First-principles data

According to hybrid DFT (HSE06), BaCo₂Ga₅(010) surface in Immm (6.9 Å film) (remark: doubtful: it includes the strain energy of another functional's geometry) has a surface energy of 1.03 J/m².

At the SG4 level, InAlSe₂(100) surface in I4/mcm (12.2 Å film) shows a surface energy of 0.15 J/m².

According to hybrid DFT (HSE06), CaCo₂Sb₂(101) surface in I4/mmm (11.8 Å film) (remark: doubtful: it includes the strain energy of another functional's geometry) has a surface energy of 0.13 J/m².

According to AM05, Y₃RhPd₂InSn₂(110) surface in Amm2 (7.1 Å film) (remark: doubtful: it includes the strain energy of another functional's geometry) has a surface energy of 1.51 J/m².

According to DFT (LDA), cadmium cyanamide(110) surface in I-42d (6.9 Å film) (remark: doubtful: it includes the strain energy of another functional's geometry) has a surface energy of 0.33 J/m².

At the DFT-PBEsol level, the (110) surface of RuPtNi2Al2 in P4mm (3.9 Å film) shows a surface energy of 2.09 J/m².

According to MACE-MPA-0 (machine-learned potential), In₃Al₂PSb₄(010) surface in Cm (6.6 Å film) has a surface energy of 0.41 J/m².

According to DFT (r2SCAN), ScHfIrPd(110) surface in F-43m (11.5 Å film) has a surface energy of 1.49 J/m².

According to DFT (LDA), the (110) surface of BeO in F-43m (8.1 Å film) has a surface energy of 1.87 J/m².

At the hybrid DFT (HSE06) level, IrRhCoNi(11-20) surface in R3m (5.3 Å film) (remark: doubtful: it includes the strain energy of another functional's geometry) shows a surface energy of 2.16 J/m².

According to optB88-vdW, Nb₃W₃Mo₂(100) surface in Immm (9.0 Å film) (remark: doubtful: it includes the strain energy of another functional's geometry) has a surface energy of 2.96 J/m².

At the PET-OMat-S (machine-learned potential) level, Fe₄Ir(110) surface in I4/m (4.6 Å film) shows a surface energy of 2.54 J/m².

According to DFT (r2SCAN), the (101) surface of Ni3CuAl2 in P4/mmm (8.2 Å film) has a surface energy of 2.38 J/m².

According to DFT-PBEsol, LaPd₂GaGe(100) surface in P4/nmm (8.6 Å film) has a surface energy of 1.27 J/m².

According to hybrid DFT (HSE06), AgAsO₃(110) surface in C2/m (4.1 Å film) (remark: doubtful: it includes the strain energy of another functional's geometry) has a surface energy of 0.21 J/m².

According to SevenNet-0 (machine-learned potential), the (010) surface of CuSbS in Pnma (7.9 Å film) has a surface energy of 0.25 J/m².

According to vdW-DF3-opt1, TaCu₂(11-20) surface in P6/mmm (10.5 Å film) (remark: doubtful: it includes the strain energy of another functional's geometry) has a surface energy of 2.55 J/m².

According to optB88-vdW, Cd₂Hg₂ZnS₅(010) surface in Cm (8.1 Å film) (remark: doubtful: it includes the strain energy of another functional's geometry) has a surface energy of 0.46 J/m².

According to SOGGA, the (11-20) surface of In3Ga2As2Sb3 in R3m (8.8 Å film) (remark: doubtful: it includes the strain energy of another functional's geometry) has a surface energy of 0.49 J/m².

At the DFT (LDA) level, the (11-20) surface of WN2 in P6422 (6.8 Å film) (remark: doubtful: it includes the strain energy of another functional's geometry) shows a surface energy of 2.79 J/m².

According to PET-OMat-S (machine-learned potential), Pd₆NiAl₂(010) surface in Fmmm (10.3 Å film) has a surface energy of 1.27 J/m².

At the hybrid DFT (HSE06) level, the (010) surface of Zn2SnAs3 in Cc (6.1 Å film) (remark: doubtful: it includes the strain energy of another functional's geometry) shows a surface energy of 0.72 J/m².

At the DFT (r2SCAN) level, RbNbS₃(010) surface in Cmc2₁ (12.1 Å film) (remark: doubtful: it includes the strain energy of another functional's geometry) shows a surface energy of 0.14 J/m².

According to DFT-PBEsol, PbMn₂Cl₆(10-11) surface in P-31m (12.4 Å film) has a surface energy of 0.18 J/m².

According to DFT (r2SCAN), Nb₅WMn₄(101) surface in P4/mmm (12.0 Å film) has a surface energy of 2.40 J/m².

At the r²SCAN+SOC level, Sr₂Cu(101) surface in I4/mcm (5.1 Å film) (remark: doubtful: it includes the strain energy of another functional's geometry) shows a surface energy of 0.40 J/m².

At the BEEF-vdW level, the (11-20) surface of La2PTe in R3m (4.2 Å film) (remark: doubtful: it includes the strain energy of another functional's geometry) shows a surface energy of 0.84 J/m².

At the DFT-PBEsol level, the (110) surface of TaW in Fd-3m (6.8 Å film) shows a surface energy of 3.17 J/m².

At the r²SCAN+SOC level, Ag₂In₃Bi(110) surface in Fmm2 (9.9 Å film) (remark: doubtful: it includes the strain energy of another functional's geometry) shows a surface energy of 0.46 J/m².

At the HISS level, Ga₂NP(110) surface in Pmc2₁ (9.1 Å film) (remark: doubtful: it includes the strain energy of another functional's geometry) shows a surface energy of 0.78 J/m².

At the SOGGA level, the (100) surface of Pt2CuAl in I4/mmm (4.0 Å film) shows a surface energy of 2.27 J/m².

According to hybrid DFT (HSE06), HgGaSbTe(11-20) surface in R3m (11.1 Å film) (remark: doubtful: it includes the strain energy of another functional's geometry) has a surface energy of 0.27 J/m².